According to r2SCAN with HSE06 band edges, Cr at an interstitial site in B1 MgO (dopant-favourable growth limit, μ_Cr − μ_Cr(elemental) = 0 eV) (remark: a lower state may be missing; an unsure finite-size correction; not checked against measurements) has a formation energy with Fermi level at valence band top (charge +5) of -0.20 eV and a formation energy with Fermi level at valence band top (charge +4) of -1.18 eV.
At the level of a mean-field microkinetic model on optB88-vdW//rev-vdW-DF2 (worse than guessing on published processes), deposition of molybdenum on Mo(321) by thermal ALD cycles of MoO$_2$(CH3COCHCOCH3)2/SiH$_4$ (doses: 10 Pa for 2 s then 100 Pa for 10 s, with 5 s purges, acac: acetylacetonate) (remark: this model missed its lab check; every site acts as a step edge in the model; the precursor already loosens a ligand as it lands; the model has no sink for the precursor's carbon, so any that stays limits growth; saturation is unsure, as dense layers rebuild the surface; no growth of Mo, with solid Si favoured; that may be false, as this functional puts deposition too far uphill) shows a net Mo growth per cycle (300 °C) of 0.00 atoms/nm² and a net Mo growth per cycle (400 °C) of 0.00 atoms/nm².
According to HSE06 on r2SCAN geometries, an O atom (bonded to 2 Ga and 1 Zn at 1.83 to 1.95 Å) (the lower in coupling of 2 such) in a-GaZnO (Ga:Zn = 2:1) (quenched sample no. 5, free of defects) (remark: such values missed their lab check; a learned potential made the glass) has a quadrupole coupling C_Q of ¹⁷O of -4.54 MHz.
At the PBEsol ΔSCF on r2SCAN+rVV10 geometries level, a C atom (in C12H30N4W; bonded to 3 H and N; C-N 1.47 Å; one of 3 alike) of reacted W(NtBu)2(NMe2)2 (turned into C12H31N4OW (with OH from the slab, on Hf and O)) on hydroxylated m-HfO$_2$($\bar{1}$11) with terminal and bridging OH coverages of 2.3 and 2.3 nm⁻² (coverage 0.57 × 10¹⁴ cm⁻²) (remark: not checked against measurements; other products may be lower) shows a core-level C 1s binding-energy shift (relative to C bonded to 3 H and N in gaseous W(NtBu)2(NMe2)2) of -0.72 eV.